DFT results

Q: What does DFT-r2SCAN give for the (111) surface plane of cubic ScTiCo6 (Fm-3m, No. 225)?
A: The surface formation energy is 2.14 J/m².

Q: What does DFT-r2SCAN give for hexagonal Cr3AlC2 (P6_3/mmc, No. 194)?
A: The average volume per atom is 10.9 A^3/atom.